Computed values

According to r2SCAN, an O atom (bonded to 1 In and 2 Ga at 1.81 to 2.18 Å) in low-density a-InGaZnO₄ model with ρ = 5.53 g·cm⁻³ (defect-free, quenched sample 5) (remark: such values missed their lab check; a learned potential made the glass; the sign means little, as η is near 1) has a ¹⁷O C_Q of -4.08 MHz and a quadrupole asymmetry parameter η of 0.97.